Simulation summary

AlH$_3$(N(CH$_3$)$_3$)/W(110) by rev-vdW-DF2 → shortest bond from adsorbate Al to surface W 2.59 Å, shortest bond from adsorbate H to surface W 1.84 Å, Al-N bond length within the adsorbate 2.00 Å, C-N bond length within the adsorbate 1.49 Å, longest Al-H bond length within the adsorbate 1.81 Å